Computed values

Q: What does vdW-DF2 give for PtCu (space group P4/mmm) (at 3 GPa) (remark: doubtful)?
A: The density of states within about 0.2 eV of the Fermi level is 0.820 states/eV per atom.

Q: What does rev-vdW-DF2 give for copper aluminum diselenide (space group Amm2) (+1% biaxial strain in the (001) plane)?
A: The density of states within about 0.2 eV of the Fermi level is 0.211 states/eV per atom, the mean Fermi velocity is 8.216 10⁵ m/s, the energy relative to the unstrained cell is 2.349 meV/atom and the mean in-plane stress, positive in tension is 1.813 GPa.

Q: What does DFT (LDA) give for Pb₂SiC (space group Cm) (remark: doubtful)?
A: The density of states within about 0.2 eV of the Fermi level is 0.275 states/eV per atom.

Task: estimate the DFT-PBEsol result for CoCuYBaO₅ (space group P4mm) (remark: doubtful).
Answer: density of states within about 0.2 eV of the Fermi level 0.390 states/eV per atom and spin polarisation near the Fermi level -32.60 %

Q: What does DFT-PBE give for TiRuO4 (space group Cmmm) (+3% biaxial strain in the (100) plane)?
A: The density of states within about 0.2 eV of the Fermi level is 0.635 states/eV per atom, the spin polarisation near the Fermi level is -49.00 %, the largest spin moment on one atom is 0.877 μB, the energy relative to the unstrained cell is 30.99 meV/atom and the mean in-plane stress, positive in tension is 14.18 GPa.

Task: estimate the DFT-PBE result for WMg₂B₆ (space group P6/mmm).
Answer: density of states within about 0.2 eV of the Fermi level 0.247 states/eV per atom

Task: estimate the DFT-PBEsol result for PtRu2 (space group I4/mmm).
Answer: density of states within about 0.2 eV of the Fermi level 0.905 states/eV per atom and mean Fermi velocity 5.297 10⁵ m/s

Q: What does PW91 give for TiWMoNi (space group F-43m)?
A: The density of states within about 0.2 eV of the Fermi level is 1.269 states/eV per atom and the mean Fermi velocity is 2.584 10⁵ m/s.

Q: What does PBE+D3(BJ) give for Zn₂K (space group Fd-3m) (remark: doubtful)?
A: The density of states within about 0.2 eV of the Fermi level is 0.527 states/eV per atom.

Task: estimate the DFT-PBEsol result for ordered TiSi₀.₅Ge₀.₅ (space group Pmma) (+1.5% biaxial strain in the (100) plane).
Answer: density of states within about 0.2 eV of the Fermi level 0.459 states/eV per atom, energy relative to the unstrained cell 1.476 meV/atom and mean in-plane stress, positive in tension 1.516 GPa

Q: What does DFT (LDA) give for a 2D slab of NbVS₄ (-2% uniaxial strain along a shortest lattice vector)?
A: The density of states within about 0.2 eV of the Fermi level is 0.893 states/eV per atom and the largest spin moment on one atom is 0.000 μB.

Task: estimate the DFT-PBEsol result for NiMnNa₂O₄ (space group I-4m2) (-2.4% biaxial strain in the (100) plane).
Answer: density of states within about 0.2 eV of the Fermi level 0.255 states/eV per atom, spin polarisation near the Fermi level 23.98 %, largest spin moment on one atom 3.248 μB, energy relative to the unstrained cell 10.12 meV/atom and mean in-plane stress, positive in tension -7.077 GPa